Calculated properties

Within r²SCAN+rVV10, K1 O2 Sb1 (space group Pbcm, No. 57) is found to have a net magnetization of 0.00 μB per atom. As1 Cd2 Ge2 P3 (space group C2, No. 5) was studied in r2SCAN meta-GGA, where its net magnetization equals 0.00 μB per atom. O4 Se1 Te1 (space group P2_1, No. 4) was studied in r²SCAN+rVV10, where its net magnetization equals 0.00 μB per atom. Ag3 Cu3 P12 Si6 Sn4 (space group R3m, No. 160) was studied in r2SCAN meta-GGA, where its net magnetization equals 0.00 μB per atom.